When monoclinic GaPdCa [P21/c, #14] (+1% biaxial strain in the (100) plane) is calculated with r2SCAN, the a-axis length is 5.867 Å, the unit-cell parameter b is 5.855 Å, the c is 8.010 Å, the theoretical density is 5.721 g/cm3, the mean nearest-neighbour distance is 2.659 Å and the shortest Ga–X distance (X in the first shell) is 2.472 Å.
We ran PET-OMAD-S (machine-learned potential) on hexagonal SrP [P63/mmc, #194] (started as wurtzite) and found that its formation energy from the elements is -0.43 eV atom⁻¹.
When tetragonal PbSr4S5 [I4/mmm, #139] is calculated with LAK, the hole effective mass (harmonic mean over directions) is 0.297 m0.
We ran HISS on YTaPb [P4/nmm] and found that its calculated energy band gap is 0.00 eV.
When monoclinic C3HClTe3 [P21/c, #14] (at 4 GPa) is calculated with r²SCAN+rVV10+SOC, the hole effective mass (harmonic mean over directions) is 1.257 m0.
We ran DD-RSH-CAM+SOC on monoclinic Zr2La2O7 [P21, #4] and found that its calculated energy band gap is 6.71 eV.
We ran HSE06 on monoclinic AlGa4In3As8 [Pm, #6] and found that its calculated direct band gap is 0.708 eV.
When tetragonal AuCs5O2Te [P4/mmm, #123] (+0.75% uniaxial strain along [001]) is calculated with HSE06, the average lateral strain is -0.221 %.
We ran HSE06 on Li2PbSnS2Se2 [P2] (P2 order with 44% unlike pairs) and found that its atomic volume is 24.0 Å³ per atom.
When orthorhombic GeH3Cl [Cmc21, #36] (+2% biaxial strain in the (001) plane) is calculated with HSE06+BSE, the ground-state direct-exciton binding energy is 1.633 eV, the spectral position of the lowest-energy bright exciton is 4.678 eV and the n_BSE(589 nm) is 1.768.
We ran PBEsol on cubic Cr11Si5 [Pm-3m, #221] (remark: doubtful) and found that its C44 is 107.3 GPa, its maximum local spin moment is 1.017 Bohr magnetons, its Poisson's ratio νH in the Hill approximation is 0.352, its isotropic aggregate VP is 6.935 km/s, its polycrystalline shear wave velocity is 3.315 km/s and its θD^el is 493.8 K.
We ran M06-SX on monoclinic Mg2Ca2SiGe [Cm, #8] and found that its calculated energy band gap is 0.28 eV.